With r2SCAN, we obtain for ZnYF6 (space group Fm-3m, #225) an atomic volume of 17 A^3/atom.

With r2SCAN, we obtain for Zn8Au2Cu3 (space group Cmmm, #65) an interband ε_2 at 0.5 eV of 116, an interband ε_2 at 0.75 eV of 82, an interband ε_2 at 1 eV of 50, an interband ε_2 at 1.25 eV of 31, an interband ε_2 at 1.5 eV of 21 and an interband ε_2 at 2 eV of 9.7.

Calculations on PuScCsBr6 (space group C2, #5) with r2SCAN+rVV10 yield a saturation magnetization of 0.19 T.

Calculations on In2MgLa9 (space group P4/mmm, #123) with r2SCAN yield an E_f of -0.3 eV per atom.

Calculations on La3Pd2Ge3 (space group Cmcm) with r2SCAN yield a CIELAB lightness L* of 72, an a* of 1, a b* value of 2 and a C* value in CIELAB color space of 3.

With r2SCAN, we obtain for Ni5TiSi (space group P4/mmm, #123) a volume-normalized absorption cross section of a small nanosphere in water (400–700 nm) of 11 μm²/μm³ and a volume-normalized absorption cross section of a small nanosphere in water (700–1350 nm) of 2.2 μm²/μm³.

With r2SCAN, we obtain for YAgAuSi2 (space group I-4m2) a reflectance at a wavelength of 450 nm of 46 %, a reflectance at a wavelength of 550 nm of 46 %, a reflectance at a wavelength of 633 nm of 46 % and a reflectance at a wavelength of 650 nm of 47 %.

Calculations on GeTe2 (space group Ibam, #72) with r2SCAN+rVV10 yield a mean net atomic charge of Ge from Bader analysis of 0.45 e and a mean net atomic charge of Te from Bader analysis of -0.22 e.

Calculations on Li2AgPuCl8 (space group P-1) with r2SCAN+rVV10 yield a density of states effective mass for electrons of 7.6 m0, a conduction band effective density of states N_c at 300 K of 5.3e+20 cm^-3, a spacing of the two lowest conduction bands in the spin channel of the CBM of 0.21 eV, a hole effective mass m_h* of 2.5 m0, a hole DOS effective mass of 4.9 m0 and a N_V (300 K) of 2.7e+20 cm^-3.

With r2SCAN+U, we obtain for Pd3MnO6 (space group Cmmm, #65) a hydrostatic pressure coefficient of the energy gap of -4.4 meV/GPa, a calculated volume deformation potential of the band gap a_V of 0.86 eV, a calculated derivative of the smallest direct gap with respect to ln V of 0.75 eV, a logarithmic derivative of the magnetic moment with respect to volume of 0.14 and a B of 197 GPa.

Calculations on YSiO2N (space group Cmcm) with r2SCAN yield an E_f of -2.9 eV per atom.

Calculations on ZnPt3Si5 (space group C2/c, #15) with r2SCAN yield a single-crystal elastic constant C11 of 208 GPa, a single-crystal elastic constant C12 of 152 GPa, a single-crystal elastic constant C13 of 135 GPa, a single-crystal elastic constant C22 of 189 GPa, a single-crystal elastic constant C23 of 151 GPa and a single-crystal elastic constant C33 of 200 GPa.

Calculations on Zr8C4N3 (space group C2/m, #12) with r2SCAN yield a shortest Zr–C bond length of 2.27 Å and a shortest Zr–N bond length of 2.33 Å.

With r2SCAN+rVV10, we obtain for Pd(NH3)4Cl2·4NH3 (space group P21/c) a Cl 3p PDOS per atom integrated over occupied states of 5.7 and a chlorine 3p band centre (filled states only, valence band top at zero) of -1.44 eV.

With r2SCAN, we obtain for CuZr6Te2 (space group P-62m, #189) a single-crystal elastic constant C11 of 204 GPa, a single-crystal elastic constant C12 of 84.7 GPa, a single-crystal elastic constant C13 of 79.0 GPa, a single-crystal elastic constant C33 of 174 GPa and a single-crystal elastic constant C44 of 67.0 GPa.

Calculations on GaBa2SbO (space group P2_1/m, #11) with r2SCAN+rVV10 yield an average electron effective mass of 0.24 m0.

Calculations on PbAgSeF (space group P4/nmm, #129) with r2SCAN yield an E_f of -1.2 eV per atom.

With r2SCAN+rVV10, we obtain for ZnN2H4Te (space group P2_1, #4) an E_f of -0.2 eV per atom.

Calculations on Y2SiO4Se (space group Pbcm, #57) with r2SCAN with spin–orbit coupling yield a valence-band spin-splitting energy of 0.00 meV, a spin-splitting coefficient α_VB of 0.00 eV Å, a conduction band spin-splitting energy of 0.00 meV and a linear spin-splitting coefficient of the conduction band of 0.00 eV Å.

With r2SCAN, we obtain for Al2B3O8H (space group Pnma, #62) an electric field gradient V_zz at Al of -1.01 ×10²¹ V/m², an EFG asymmetry (Al) of 0.50, an Al quadrupolar coupling magnitude of 3.57 MHz, a highest Al NQR frequency of 1.02 MHz, an electric field gradient V_zz at H of 4.07 ×10²¹ V/m² and an EFG asymmetry (H) of 0.02.

Calculations on ScIrAl (space group P-62m) with r2SCAN yield a (ρλ)_max (worst transport axis) of 28.1 ×10⁻¹⁶ Ω m².

With r2SCAN, we obtain for Sn3PdLa (space group Cmmm, #65) a real part of the dielectric function at 633 nm of 0.90 and an imaginary part of the relative permittivity at 633 nm of 21.

With r2SCAN+rVV10 shifted to the HSE06 gap, we obtain for Zr3Pb2S8 (space group C2/m, #12) a static index of refraction (electronic only) of 2.92, an electronic contribution to the dielectric constant of 8.54, a refractive index at 589 nm of 3.63, a long-wavelength refractive-index anisotropy of 0.157, a birefringence at 589 nm of 0.357 and an absorption threshold for vertical transitions at α = 1 μm⁻¹ of 2.02 eV.

With r2SCAN+rVV10, we obtain for C3H3AgN2O3S (space group P2_1/c, #14) an in-plane electron mass of 1.6 m0, a density of states effective mass for electrons of 1.8 m0, a conduction band effective density of states N_c at 300 K of 5.9e+19 cm^-3, an energy separation to the next conduction band of 0.00 eV, a hole effective mass m_h* of 20 m0 and a hole effective mass parallel to the layers of 14 m0.

Calculations on Al2MnTeO8 (space group Cmmm, #65) with r2SCAN with spin–orbit coupling yield a magnetocrystalline anisotropy coefficient of 0.11 MJ/m³ and an anisotropy energy E_ani of 0.081 meV per magnetic atom.

With r2SCAN+rVV10, we obtain for SnCa2S4 (space group Ama2, #40) a mean net atomic charge of Ca from Bader analysis of 1.55 e, a mean net atomic charge of Sn from Bader analysis of 1.56 e and a mean net atomic charge of S from Bader analysis of -1.17 e.

With r2SCAN+rVV10, we obtain for C4H4BrN2NaO3 (space group C2/c, #15) an average electron effective mass of 14.00 m0.

Calculations on Zr6MoIn5 (space group P2/m) with r2SCAN yield an interband ε_2 at 3 eV of 16 and an interband ε_2 at 5 eV of 9.8.

Calculations on C3H8BrNPd (space group P2_1/c, #14) with r2SCAN+rVV10 yield a hull distance of 161 meV/atom, a crystal binding energy relative to isolated atoms of 3.94 eV per atom and a calculated density of 2.73 g/cc.

With r2SCAN, we obtain for LiMgAl3H12 (space group P21/c) a Pugh's ratio B/G of 1.15, a longitudinal sound velocity of 5.04 km s⁻¹, a transverse elastic wave velocity v_t of 3.20 km s⁻¹, a Debye velocity of 3.52 km s⁻¹, a Debye temperature θ_D of 454 K and a minimal lattice thermal conductivity (k_min) of 1.2 W/(m K).

With r2SCAN, we obtain for Mg5Ni (space group C2/m) an interband ε_2 at 3 eV of 7.4 and an interband ε_2 at 5 eV of 1.7.

With r2SCAN+U+rVV10 shifted to the HSE06 gap, we obtain for WCsBr6 (space group C2/c, #15) a calculated E_onset − E_g of 0.19 eV, an absorption threshold for vertical transitions at α = 10 μm⁻¹ of 1.75 eV, a 589 nm absorption coefficient due to k-conserving transitions of 14 per μm and a η_max of an ideal 0.5 μm thick solar cell (direct transitions only) of 28.9 %.